Calculated properties

Sr2Au6Zn3 [R-3c]
functional: r²SCAN
permittivity at 633 nm (ε1): -7.0
permittivity at 633 nm (ε2): 18

Na7 O6 P1 [Ibam]
functional: r²SCAN
energy of formation: -1.9 eV/atom

Mo1 O6 Sr2 Ta1 [I4/m]
functional: r²SCAN
Curie Weiss temperature: -438 K

Cs2LiFeH6 [P-3m1]
functional: r²SCAN
quadrupole coupling size (Li): 0.310 MHz
highest NQR line (Li): 0.155 MHz
field gradient Vzz (Fe): -12.4 ×10²¹ V/m²
field gradient's asymmetry (Fe): 0.26
field gradient Vzz (H): 0.84 ×10²¹ V/m²
field gradient's asymmetry (H): 0.25